Simulation summary

According to PET-OMat-S (machine-learned potential), lithium titanium selenide (LiTiSe2) (space group P-3m1) (at 4 GPa) has a bulk elastic modulus of 66 GPa.
At the HSE level, strontium copper germanide (SrCu4Ge3) (space group P4/mmm) (using the SrAg4Ge3 cell parameters) shows a bulk elastic modulus of 28 GPa.